DFT results

Crystal & Symmetry & Case & Theory & Remark & E$_{form}$ [eV] \\
\hline
Mg2Cu & Fddd & neutral Cu-on-Mg antisite (site 2 of 2), 36-atom cell, Cu-rich & PET-MAD-S 1.6 (machine-learned potential) & - & 0.33 \\
orthorhombic Ti$_4$NiAgAl$_6$ & Imm2 & neutral missing Al atom (site 3 of 6), 24-atom cell, from the pure elements & SevenNet-0 (machine-learned potential) & doubtful: it relaxed to a cell whose proportions differ from the given one's by over 8% & 1.64 \\
triclinic Cs$_2$Al$_2$P$_2$O$_9$ & P-1 & neutral missing P atom, 45-atom cell, from the pure elements & MS2 & doubtful: it includes the strain energy of another functional's geometry & 11.89 \\
cubic CaLa$_3$Se$_4$ & Pm-3m & neutral interstitial Xe, 32-atom cell, from the pure elements & BEEF-vdW & doubtful: it includes the strain energy of another functional's geometry & 6.80 \\
tetragonal MgTl$_2$SnS$_4$ & I-42m & neutral S interstitial, 32-atom cell, from the pure elements & DFT (PBEsol) & - & 1.03 \\
trigonal Sr$_2$NiCu$_3$Si$_2$ & P3m1 & neutral antisite Si on the Cu sublattice (site 1 of 3), 32-atom cell, from the pure elements & HSE06 hybrid DFT & doubtful: it includes the strain energy of another functional's geometry & 0.34 \\
rhombohedral K$_3$ScCl$_6$ & R-3 & neutral antisite Sc on the K sublattice (site 1 of 2), 30-atom cell, from the pure elements & r2SCAN meta-GGA & - & 2.08 \\
tetragonal ordered YTa$_{0.5}$Nb$_{0.5}$Si & P-4m2 & neutral Nb interstitial, 24-atom cell, from the pure elements & HSE06 hybrid DFT & doubtful: it includes the strain energy of another functional's geometry & 4.53 \\
Ag3GaBi3S8 & R-3m & neutral Bi vacancy, 30-atom cell, from the pure elements & r²SCAN+D3(BJ)+SOC & doubtful: it includes the strain energy of another functional's geometry & 2.97 \\
Ba3Fe2PbO9 & P-3m1 & neutral Pb-on-Fe antisite, 30-atom cell, from the pure elements & r²SCAN+rVV10 & doubtful: it includes the strain energy of another functional's geometry & 1.78 \\
orthorhombic ordered In$_{0.4}$Al$_{0.6}$P$_{0.4}$As$_{0.6}$ & Imm2 & neutral antisite As on the P sublattice (next to 4 Al), 30-atom cell, from the pure elements & r2SCAN meta-GGA & - & 0.14 \\
orthorhombic Y$_3$O$_4$Cl & Cmcm & neutral missing O atom (site 1 of 3), 32-atom cell, from the pure elements & mBEEF & doubtful: it includes the strain energy of another functional's geometry & 7.19 \\
monoclinic Pb$_2$Ti$_4$O$_9$F$_2$ & C2/m & neutral missing Ti atom (next to 1 F and 5 O), 34-atom cell, from the pure elements & r²SCAN+rVV10 & - & 15.15 \\
TaRh2Ni & I4/mmm & neutral Ni vacancy, 32-atom cell, from the pure elements & SevenNet-0 (machine-learned potential) & - & 1.45 \\
CaLa3Te4 & Cmmm & neutral Ca-on-La antisite (site 1 of 2), 32-atom cell, from the pure elements & HSE06 hybrid DFT & doubtful: it includes the strain energy of another functional's geometry & -0.08 \\
orthorhombic V$_4$C$_3$ & Cmmm & neutral interstitial H, 28-atom cell, C-rich & HSE06 hybrid DFT & doubtful: it includes the strain energy of another functional's geometry & -0.47 \\
Sc2InN & R-3m & neutral In interstitial, 28-atom cell, from the pure elements & SCAN+rVV10 & doubtful: it includes the strain energy of another functional's geometry & 2.58 \\
Sc2VInN & P4/mmm & neutral N vacancy, 30-atom cell, from the pure elements & DFT (PBEsol) & - & 4.73 \\
tetragonal CsMg$_4$As$_3$ & P4/mmm & neutral missing As atom (8-fold site), 32-atom cell, from the pure elements & LAK & doubtful: it includes the strain energy of another functional's geometry & 3.92 \\
orthorhombic Mg$_8$Au$_3$Bi$_2$ & Cmmm & neutral missing Mg atom (11-fold site), 26-atom cell, from the pure elements & PET-OMAD-S (machine-learned potential) & - & 1.34 \\
orthorhombic ordered W$_{0.5}$Mo$_{0.5}$Ru$_2$Ir & Amm2 & neutral missing Ir atom, 32-atom cell, from the pure elements & OFR2 & doubtful: it includes the strain energy of another functional's geometry & 3.65 \\
cubic CaGd$_2$O$_4$ & Fd-3m & neutral missing Gd atom, 28-atom cell, from the pure elements & SevenNet-0 (machine-learned potential) & - & 11.56 \\
trigonal IrAgCu$_2$Al$_4$ & P3m1 & neutral antisite Al on the Ag sublattice, 32-atom cell, from the pure elements & r2SCAN meta-GGA & - & -0.13 \\
tetragonal LaGaAl$_3$ & I4mm & neutral missing Al atom (4-fold site), 45-atom cell, from the pure elements & r2SCAN meta-GGA & - & 0.82 \\